First-principles data

[HSEsol] PbSiCS [R3m], 2D sheet, N = 2 layers (remark: doubtful): valence band maximum below the vacuum level = 4.50 eV